With ωB97M-V/SMD//B3LYP-D4 with no outer waters, we obtain for [CeF2(OH)(H2O)2]⁰(aq) (distorted trigonal bipyramidal, doublet) an energy of the highest occupied molecular orbital of -7.996 eV, a LUMO energy level (E_LUMO, potentially a diffuse state) of 0.405 eV, a ΔG_solv (implicit solvent) of -260.1 kJ/mol and a molecular electric dipole moment of 15.48 D.
With ωB97M-V/SMD//B3LYP-D4 with no outer waters, we obtain for [MoF2(OH)4]²⁻ dissolved in water (octahedral, triplet) an energy of the highest occupied molecular orbital of -7.420 eV, a LUMO energy level (E_LUMO, potentially a diffuse state) of 0.777 eV, a ΔG_solv (implicit solvent) of -915.2 kJ/mol and a μ (center-of-mass origin) of 6.61 D.